[GGA-PBE] ScMg intermetallic [Pm-3m, No. 221], at the lattice parameters of CeMg: bulk modulus = 21 GPa
[PBE+U] FeGaO2Br2, two-dimensional (2D) nanosheet, at the lattice parameters of FeGaO2Cl2: magnetic moment = 0.00 μB per atom
[MACE-MPA-0 (machine-learned potential)] indium scandium sulfide InScS3 [P63/mmc, No. 194]: volume = 23.4 Å³ per atom
[GGA-PBE] Ni2AuSn intermetallic [P4/mmm, No. 123], biaxial ε∥ = +1.2%, (001) plane: lattice constant a = 4.185 Å, lattice constant c = 3.431 Å, density = 11.97 g/cm³, mean distance to the nearest neighbour = 2.706 Å, shortest distance from Au to its first shell of neighbours = 2.706 Å, longest distance from Au to its first shell of neighbours = 2.959 Å